Calculated properties

r²SCAN run on CsK2Na2H5 (C2/m) finished: average distance from K to its 6 nearest neighbors = 2.755 Å, average distance from Na to its 6 nearest neighbors = 2.683 Å
r²SCAN run on KNa2H3F6 (#12) finished: average distance from K to its 6 nearest neighbors = 2.629 Å, average distance from Na to its 6 nearest neighbors = 2.306 Å
r²SCAN run on KSbO2 (#15) finished: average distance from K to its 6 nearest neighbors = 2.856 Å
HSE06 run on K2LaYO4 (#10) finished: average distance from K to its 6 nearest neighbors = 2.839 Å
r²SCAN run on RbCs2K2F5 (C2/m) finished: average distance from K to its 6 nearest neighbors = 2.737 Å, average distance from Cs to its 6 nearest neighbors = 2.946 Å
r²SCAN run on K2LaBiSe4 (#10) finished: average distance from K to its 6 nearest neighbors = 3.336 Å
r²SCAN run on KRbTlI3 (#15) finished: average distance from K to its 6 nearest neighbors = 3.562 Å, average distance from Rb to its 6 nearest neighbors = 3.647 Å
HSE06 run on Cs2Rb3KAt6 (#8) finished: average distance from K to its 6 nearest neighbors = 3.731 Å, average distance from Rb to its 6 nearest neighbors = 3.817 Å